First-principles data

Formula	Space group	Method	Result
Ba6Bi3As	No. 14	r²SCAN+rVV10	average electron effective mass 0.20 m_e
Hg4TeSe2S	No. 121	r²SCAN+rVV10	⟨q_Bader⟩(Hg) 0.40 e; ⟨q_Bader⟩(Te) -0.15 e; ⟨q_Bader⟩(Se) -0.44 e; ⟨q_Bader⟩(S) -0.58 e
LaAg2In2	No. 139	DFT-r2SCAN	Re(ε) at 633 nm -6.1; ε_2 at 633 nm 14
BaPbTeO6	No. 149	r²SCAN shifted to the HSE06 gap	photon energy hν at the 1 per micron onset of direct absorption 4.06 eV; calculated E_onset − E_g 0.69 eV; photon energy hν at the 10 per micron onset of direct absorption 4.39 eV; direct-transition absorption coefficient α(589 nm) 0.00 per μm; ideal PCE at 0.5 μm absorber thickness (direct transitions only) 0.3 %
manganese thiophosphate	No. 12	r²SCAN+rVV10	shear modulus of elasticity 19.3 GPa; Young's modulus 48.3 GPa; Poisson ratio (ν) 0.25; calculated density 2.96 g/cm3; bulk modulus (K) 26.4 GPa; universal anisotropy index A^U 4.2
BaGeP2	No. 15	r²SCAN+rVV10	energy above the convex hull 25 meV/atom; cohesion energy 4.10 eV/atom; calculated density 4.39 g/cm3
Cs2Ce2PaS6	No. 12	r²SCAN+rVV10	Cs 5p orbital occupancy per atom 6.0; centroid of the occupied Cs 5p PDOS (E_VBM = 0) -9.74 eV; Ce 5d orbital occupancy per atom 1.7; Ce 4f orbital occupancy per atom 1.2; centroid of the occupied Ce 4f PDOS (E_VBM = 0) -0.58 eV; Pa 6d orbital occupancy per atom 2.3
SrPtZn2	No. 160	DFT-r2SCAN	⟨q_Bader⟩(Sr) 1.39 e; ⟨q_Bader⟩(Pt) -1.49 e; ⟨q_Bader⟩(Zn) 0.05 e